First-principles data

Mg2Pb3 (space group R-3m); PBEsol (remark: without LO-TO splitting); ω_max(Γ): 201 cm^-1
Ca4S3Se (space group P4/mmm), under an applied pressure of 0.5 GPa; r2SCAN+D4 (remark: without LO-TO splitting); ω_max(Γ): 290 cm^-1